formula  symmetry  method  remark  result
Sc6GaN7  Immm  DFT (r2SCAN)  -  directional harmonic mean hole mass ⟨1/m_h*⟩⁻¹ 0.406 mₑ
Na7LiS4  Pm  DFT (PBEsol)  -  directional harmonic mean hole mass ⟨1/m_h*⟩⁻¹ 0.774 mₑ; Hill-averaged shear modulus G_H 16.10 GPa; E_VRH 41.31 GPa; largest normal-mode wavenumber at the simulation cell's Brillouin-zone center 315.7 cm⁻¹; mixing energy relative to Li2S and Na2S in the Pnma structure 0.661 meV/atom; ν_H 0.283
AlGa3C2O2  Fmm2  HISS  -  directional harmonic mean hole mass ⟨1/m_h*⟩⁻¹ 0.502 mₑ; Hill-averaged shear modulus G_H 101.2 GPa; E_VRH 252.9 GPa; largest normal-mode wavenumber at the simulation cell's Brillouin-zone center 823.4 cm⁻¹; mixing energy relative to Al2CO and Ga2CO in the P-4m2 structure -10.52 meV/atom; ν_H 0.249
Rb3K2AgO2Te  P-4m2  DFT (PBEsol)  doubtful  directional harmonic mean hole mass ⟨1/m_h*⟩⁻¹ 1.912 mₑ